Crystal	Symmetry	Case	Theory	Remark	Result
4H-silicon carbide	-	oxygen substitutional on carbon paired with the carbon vacancy (O(C)–V(C)), on the hexagonal site of C and the quasi-cubic site of C, net spin 1 μB at charge +3 and 0 μB at charge +2	DD-r2SCAN	one charge is never the lowest (negative U); the pair isn't bound at some charges; such values missed their lab check	relaxation energy in charge state +3, from the equilibrium geometry of charge state +2 0.55 eV; mean number of phonons emitted (Huang–Rhys factor) on relaxing in charge state +3 from the charge +2 geometry 11; accepting-mode phonon energy ħΩ for charge state +3, along the +3/+2 configuration coordinate 44 meV; relaxation energy in charge state +2, from the equilibrium geometry of charge state +3 0.60 eV; mean number of phonons emitted (Huang–Rhys factor) on relaxing in charge state +2 from the charge +3 geometry 11; accepting-mode phonon energy ħΩ for charge state +2, along the +3/+2 configuration coordinate 50 meV
the reaction HCl* → Cl* + H* on Si-terminated IrSi(011) (axes b < a < c) precovered with 10.2 P per nm²	-	1.57 nm² cell	harmonic transition-state theory on r2SCAN+rVV10//rev-vdW-DF2	the same calculation in rev-vdW-DF2 missed its lab check on clean surfaces' barriers; the surface itself rearranges	log10 of the rate constant of the forward reaction in s⁻¹ at 200 °C 6.5; log10 of the rate constant of the forward reaction in s⁻¹ at 300 °C 7.5; log10 of the rate constant of the forward reaction in s⁻¹ at 400 °C 8.2; base-10 logarithm of the reactive sticking coefficient at 300 °C -4.6
α-gallium nitride	-	nickel substitutional on gallium (Ni(Ga)), charge -1, 2 unpaired electrons, no free-carrier scattering, 1e20 defects/cm³, averaged over directions	r2SCAN + T-matrix and Boltzmann transport	this method missed its lab check on dopants that give free carriers; leaves out scattering by the defect's spin or reorientation	lattice thermal conductivity at room temperature with defect scattering from the mass difference only 228 W/(m·K)
monoclinic hafnium oxide	-	carbon substitutional on oxygen paired with a sulfur substitutional on oxygen (C(O)–S(O)), in its lowest form at each charge	DD-r2SCAN	the supercell may bias an open shell's anisotropy; not checked against measurements	formation energy shift per percent of tensile biaxial (001) strain, q = +1, at E_F = E_V -252 meV/%; slope of defect formation energy vs. tensile strain, uniaxial stress along [100], charge +1, Fermi level at the valence band edge -38 meV/%
hydrogen-covered AlN(0001)	-	reaction N2H4(g) + H* → N2H3* + H2(g) (exchange with a surface group; the molecule's H atom bonds to the surface group's H atom, and the rest of the molecule stays on the surface) at a surface Al atom, H on three top atoms in four, 1.00 nm² cell	transition-state theory on HSE06-D3(BJ)//r2SCAN+rVV10	not checked against measurements	base-10 logarithm of the forward reaction rate constant (s⁻¹) from the adsorbed complex at 1100 °C 11.3; base-10 logarithm of the forward reaction rate constant (s⁻¹) from the adsorbed complex at 1350 °C 11.6; base-10 logarithm of the forward reaction rate constant (s⁻¹) from the adsorbed complex at 1600 °C 11.8
cleavage of the Sc–O bond by aqueous OH⁻ in the ScF₂(H₂O)-OSc(OH)₂(H₂O) cluster model of Sc₂O₃	-	3 further explicit waters, etchant at 1 mol/L, hydrolysis	PBE0-D3(BJ)/SMD//B3LYP-D4	this method missed its lab check; the change with temperature is unreliable; the metal has fewer neighbors than in many solids, so may react far more easily than its film; the metal may hold too few waters; ωB97M-V's barriers on metals are below measured ones; forms with a further bridge, which can be much lower, were left out	log10 of the per-bond transition state theory rate in s⁻¹ at 80 °C in 1 M etchant 6.9
the product complex of the gas-phase protolysis Rh(CH2CHCH2)(CO)2 + CH3CH2OH → Rh(CH3CH2O)(CO)2 + CH3CHCH2	-	singlet	ωB97X-D3(BJ)	-	entropy relative to the separated reactants at 298 K and 1 bar -157.2 J/(mol K); net charge of the first reactant fragment from Hirshfeld population analysis 0.28 e
amorphous In-Ga-Zn oxide (In:Ga:Zn = 2:1:3)	-	In atom (neighbours O at 2.18, 2.20, 2.21, 2.23 and 2.33 Å; H at 1.89 Å; nearest metal Zn at 2.99 Å; 1.89 Å from the defect) at an O vacancy holding one H (charge +1; as H on metal; the missing O was bonded to 3 In; nearest metals In at 2.1 Å, In at 2.2 Å, In at 2.6 Å, Ga at 2.7 Å and Ga at 3.2 Å)	r2SCAN ΔSCF	not checked against measurements; a learned potential made the glass; without the cell's charged background, about 0.2 eV higher per unit of positive charge	core-electron binding energy shift ΔCEBE of In 3d from the In mean in the defect-free film 0.28 eV
cubic CdS (cadmium sulfide)	F-43m	in shear on (111) along [11-2], other stresses relaxed	DFT (r2SCAN)	this method missed its lab check; another distortion may set in much earlier	ideal shear strength (first maximum of the true stress) 2.15 GPa; normalized ideal shear strength τ_max/G 0.181
low quartz (silica)	-	tin substitutional on silicon paired with copper in an interstitial position (Sn(Si)–Cuᵢ), charge +2, spin 1/2, about C1 symmetry, nucleus: Cu with 4 O at 1.87 to 2.22 Å, part of the defect and with the most spin	hybrid DFT (HSE06)	-	integrated spin magnetization in the atom's Voronoi volume 0.782 electrons; s-projected spin magnetization within the atom's PAW sphere 0.021 electrons; atomic p spin population ρ_p (PAW sphere) -0.001 electrons; atomic d spin population ρ_d (PAW sphere) 0.763 electrons
cyclo[CH(SiH)CHCHCHCH](ads) → C5H5(ads) + SiH(ads) over Si-terminated Mo₅Si₃ (110)	-	-	r2SCAN+rVV10//rev-vdW-DF2	not checked against measurements	reaction energy at infinite separation of the adsorbed species 0.31 eV
cubic yttrium oxide	-	germanium substitutional on yttrium paired with the oxygen vacancy (Ge(Y)–V(O)), charge -2, spin 1/2, on the Y site with 6 O at a mean 2.28 Å, about C1 symmetry, nucleus: O with 4 Y at 2.27 to 2.36 Å, 3.7 Å from the atom with the most spin	r2SCAN on HSE06 geometries	-	nuclear quadrupole coupling constant of ¹⁷O 0.86 MHz; integrated spin magnetization in the atom's Voronoi volume 0.035 electrons